DFT results

With PBE, we obtain for Cr2N (Pnnm) a maximum magnetic moment on an individual atom of 0.83 μ_B, a μ_0M of 0.00 T, an absolute value of the spin polarization at E_F of 0.0 % and a magnetic energy difference ΔE = E_other − E_FM (lowest-energy other order) of -8 meV per magnetic atom.